First-principles data

* melt-quenched amorphous InGaZnO₄ (quench rate 3 K/ps), O atom (bonded to 1 In and 3 Ga; to 3 Ga without the defect; 2.63 Å from the defect) at an O vacancy (charge +2; the missing O was bonded to 2 In and 2 Ga; nearest metals Ga at 2.0 Å, Ga at 2.3 Å, In at 2.5 Å, In at 2.5 Å and Ga at 3.0 Å): r2SCAN (remark: such values missed their lab check; a learned potential made the glass) ¹⁷O NMR quadrupolar coupling parameter C_Q 1.83 MHz, quadrupole asymmetry parameter η 0.89